Computed values

Crystal; Case; Theory; Bond length from Ge to the ligand's alcohol O [Å]; Ge–O coordination distance for the bound carboxyl group [angstrom]; Smallest Ge–O bond length to a hydroxido ligand [angstrom]; Longest Ge–OH bond [angstrom]; d(Ge–OH2) [angstrom]
[Ge(C4H4O6)(OH)3(H2O)]⁻ in aqueous solution; "distorted octahedral, singlet, ligand bound by 1 alcohol O and 1 carboxyl O, protonated at alcohol O and carboxyl O; ligand, in any protonation state: L-tartrate"; B3LYP-D4/C-PCM with no outer waters; 1.865; 1.994; 1.820; 1.855; 2.416